Computed values

zeta′-Au5Sn, (11-20) surface plane by RPBE => ΔE_H (RPBE) 0.26 eV